Calculated properties

| Compound | System | Theory | R(Si-Si) in the transition-state geometry, new bond [angstrom] | R(Cl-Si) in the transition-state geometry, new bond [angstrom] | TS bond length of the Si–Cl bond that is cleaved [angstrom] | Lower bound on ν$_{imag}$ at the transition state [1/cm] |
|---|---|---|---|---|---|---|
| otherwise H-covered Si(110) | reaction SiH3Cl(g) → SiH3* + Cl* (dissociative adsorption) at two top atoms that face each other across a trough (bare Si and bare Si), 1.25 nm² cell | r2SCAN+rVV10 | 2.88 | 2.73 | 2.20 | 358 |